{"formula": "zirconium-doped wurtzite ZnO (2.08% of the cation sites) with 2.08% compensating cation vacancies", "case": "stress-free, one quasi-random Zn46ZrO48 cell", "xc": "DFT-PBEsol", "remark": "not checked against measurements", "k_t² [%]": 7.5}
{"formula": "wurtzite ZnS with Mg on 25% of the cation sites", "case": "stress-free, one quasi-random Zn36Mg12S48 cell", "xc": "DFT (LDA)", "remark": "not checked against measurements", "k_t² [%]": 1.1}
{"formula": "GaN (wurtzite), Cr content 8.33% of cation sites", "case": "stress-free, one quasi-random Ga44Cr4N48 cell", "xc": "r2SCAN+rVV10", "remark": "not checked against measurements; the gap is narrow, which makes responses unsure", "k_t² [%]": 1.7}